Calculated properties

Calculations on Ag3NbTe4 in No. 215 with GW (G0W0@r2SCAN) yield a calculated energy gap of 1.83 eV.
With HSE06, we obtain for HgAl2O4 in No. 82 a calculated energy gap of 3.02 eV.